When a full inhibitor layer of iodoethane (bound by EtI + H* → C2H5* + HI) on amorphous Al2O3 with 7.2 OH per nm² (1.11 nm² cell, 4.5 molecules per nm²) is calculated with rev-vdW-DF2//r2SCAN+rVV10 (remark: r2SCAN+rVV10 missed its lab check on layers' densities and losses; one patch of a glass that a learned potential made; the full layer is unfavourable at 200 °C and 100 Pa; the slab has a lower form), the average reaction energy per molecule is 0.33 eV and the ΔE_rxn for re-adsorbing the most weakly bound molecule is 0.36 eV. We ran r2SCAN+rVV10 on a full inhibitor layer of butyltrihydroxysilane (bound by Si(nBu)(OH)3 + NH2* → SiC4H11O3* + NH3) on amorphous Si3N4 with 4.3 NH2 and 4.3 NH per nm² (1.16 nm² cell, 3.4 molecules per nm²) (remark: this method missed its lab check on layers' densities and losses; one patch of a glass that a learned potential made; the slab has a lower form) and found that its average reaction energy per molecule is -1.52 eV and its ΔE_rxn for re-adsorbing the most weakly bound molecule is -1.62 eV. We ran optB88-vdW//r2SCAN+rVV10 on a full inhibitor layer of benzoic acid (bound by PhCOOH → C7H5O2* + ½ H2) on pristine Ru(0001) (in-plane cell area 1.57 nm², areal density of 1.9 molecules/nm²) (remark: r2SCAN+rVV10 missed its lab check on layers' densities and losses) and found that its average reaction energy per molecule is -2.86 eV and its ΔE_rxn for re-adsorbing the most weakly bound molecule is -2.91 eV. When a full inhibitor layer of (diethylamino)trimethylsilane (bound by SiMe3(NEt2) → C4H10N* + SiC3H9*) on pristine Mo(110) (in-plane cell area 1.54 nm², areal density of 1.3 molecules/nm²) is calculated with RPBE//r2SCAN+rVV10 (remark: r2SCAN+rVV10 missed its lab check on layers' densities and losses), the average reaction energy per molecule is -0.13 eV and the ΔE_rxn for re-adsorbing the most weakly bound molecule is 0.12 eV. When a full inhibitor layer of FC6H4NH2 (bound by FC6H4NH2 → C6H5NF* + H*, opening a bond of the surface) on methylated amorphous SiO2 with 2.8 Si-CH3/nm² and 1.4 OH/nm² (model of SiOCH) (in-plane cell area 1.45 nm², areal density of 3.4 molecules/nm²) is calculated with rev-vdW-DF2//r2SCAN+rVV10 (remark: r2SCAN+rVV10 missed its lab check on layers' densities and losses; one patch of a glass that a learned potential made; the slab may have a lower form; this layer may not form), the average reaction energy per molecule is -0.47 eV and the ΔE_rxn for re-adsorbing the most weakly bound molecule is -0.29 eV. We ran HSE06-D3(BJ)//r2SCAN+rVV10 on a full inhibitor layer of phenylphosphonic acid (bound by PhPO3H2 + OH* → PC6H5O3* + H* + H2O) on a-HfO2 with a surface OH coverage of 6.7 per nm² (in-plane cell area 1.19 nm², areal density of 3.3 molecules/nm²) (remark: r2SCAN+rVV10 missed its lab check on layers' densities and losses; one patch of a glass that a learned potential made; the first product reacted further) and found that its average reaction energy per molecule is -1.95 eV and its ΔE_rxn for re-adsorbing the most weakly bound molecule is -1.20 eV. When a full inhibitor layer of 3-hexyne (bound by hexyne + H* → C6H11*) on native cobalt oxide, modelled as wurtzite CoO(0001) with 5.7 bridging OH/nm² (in-plane cell area 1.40 nm², areal density of 2.8 molecules/nm²) is calculated with HSE06-D3(BJ)//r2SCAN+rVV10 (remark: r2SCAN+rVV10 missed its lab check on layers' densities and losses; this layer may not form), the average reaction energy per molecule is -1.90 eV and the ΔE_rxn for re-adsorbing the most weakly bound molecule is -1.82 eV. We ran r2SCAN+rVV10 on a full inhibitor layer of ethanethiol (bound by EtSH → C2H5S* + ½ H2) on pristine Cu(111) (in-plane cell area 1.48 nm², areal density of 6.1 molecules/nm²) (remark: this method missed its lab check on layers' densities and losses) and found that its average reaction energy per molecule is -1.39 eV and its ΔE_rxn for re-adsorbing the most weakly bound molecule is -1.48 eV. We ran optB88-vdW//r2SCAN+rVV10 on a full inhibitor layer of butyltrihydroxysilane (bound by Si(nBu)(OH)3 → SiC4H11O3* + ½ H2) on pristine W(110) (in-plane cell area 1.48 nm², areal density of 5.4 molecules/nm²) (remark: r2SCAN+rVV10 missed its lab check on layers' densities and losses; its electronic state is in doubt) and found that its average reaction energy per molecule is -2.64 eV and its ΔE_rxn for re-adsorbing the most weakly bound molecule is -2.56 eV. We ran rev-vdW-DF2//r2SCAN+rVV10 on a full inhibitor layer of 3-hexyne (bound by hexyne → C6H9* + ½ H2) on pristine TiN(100) (in-plane cell area 1.78 nm², areal density of 2.8 molecules/nm²) (remark: r2SCAN+rVV10 missed its lab check on layers' densities and losses; its electronic state is in doubt) and found that its average reaction energy per molecule is -0.67 eV and its ΔE_rxn for re-adsorbing the most weakly bound molecule is -0.34 eV.